Simulation summary

Cd4BrCl7 (Pm, no. 6); r²SCAN+D3(BJ); Br–neighbour distance averaged over the 3 closest atoms 2.752 Å; Cl–neighbour distance averaged over the 3 closest atoms 2.644 Å
Sn3C2Si3 (P3m1, no. 156); AM05; density of states within about 0.2 eV of the Fermi energy 0.323 states/eV per atom